DFT results

rev-vdW-DF2 with HSE06 band edges gives an Y dopant on a Hf site in ordered Hf0.5Zr0.5O2 (No. 2) (ordered alloy, chemical potentials referenced to the elemental phases) (remark: not checked against measurements) a formation energy with Fermi level in mid gap of 0.76 eV and a most stable charge with Fermi level in mid gap of -1 e.

r2SCAN with HSE06 band edges predicts that a Br dopant on a C site in 4H-SiC (Wyckoff site 2b, CN = 4 (Si), d_avg = 1.88 Å, elemental reservoirs) (remark: not converged with the cell's size; an unsure finite-size correction; not checked against measurements) has a formation energy with Fermi level in mid gap of 6.42 eV and a most stable charge with Fermi level in mid gap of 3 e.

r2SCAN with HSE06 band edges gives Hf on Nb's site in ferroelectric LiNbO3 (R3c) (with the pure elements as reservoirs) (remark: not checked against measurements) a formation energy with Fermi level in mid gap of -0.83 eV and a most stable charge with Fermi level in mid gap of -1 e.

r2SCAN with HSE06 band edges predicts that a B dopant on a Ti site in rutile TiO2 (chemical potentials referenced to the elemental phases) (remark: not checked against measurements) has a formation energy with Fermi level in mid gap of 4.38 eV and a most stable charge with Fermi level in mid gap of -1 e.